Calculated properties

substitutional Ta at the W site in a freestanding 2H-WS2 monolayer under a tensile biaxial strain of 2%
functional: HSE06
ground-state charge for electron chemical potential at midgap: -1 e
highest accessible stable charge state q: 0.00 e
minimum stable charge state: -1 e